We ran PBEsol on B4PAsSb2 in Amm2 (biaxially strained by +0.75% in the (010) plane) and found that its energy relative to the unstrained cell is 1.609 meV/atom and its mean in-plane stress, positive in tension is 2.311 GPa.
We ran MACE-MPA-0 (machine-learned potential) on MgBiAsO4 in Cm (remark: doubtful: the cell and its end members may not have kept one structure) and found that its energy of mixing from MgBi2O4 and MgAs2O4 in the C2/m structure is 20.34 meV/atom.
We ran PET-OMat-S (machine-learned potential) on Sn2Si3C3 in Pm (at the lattice parameters of Ge2Si3C3) and found that its lowest optical phonon at the zone centre (negative if imaginary) is 63.45 cm⁻¹.
We ran rVV10 on HPbOI in C2/m and found that its formation energy is -1.14 eV/atom.
As measured, unstrained Ca2SiO4 (β (larnite), P21/c) has a refractive index of 1.715 (at 589 nm). When K2NiF4-type Ca2SiO4 (biaxially strained by +2% in the (100) plane) is calculated with PBEsol, the lowest optical phonon at the zone centre (negative if imaginary) is 181.1 cm⁻¹, the mean electronic relative permittivity is 3.801 and the long-wavelength refractive index (mean over directions) is 1.950.
We ran N12 on ordered Sn0.6Si0.3Ge0.1 in R3m and found that its volume is 28.6 Å³/atom.
When Sr2CaGeO in P4/mmm is calculated with MACE-MPA-0 (machine-learned potential), the volume is 24.3 Å³/atom.
We ran RPA@r2SCAN on HgPbSe2 in P-4m2 and found that its energy of mixing from HgSe and PbSe in the F-43m structure is 43.33 meV/atom.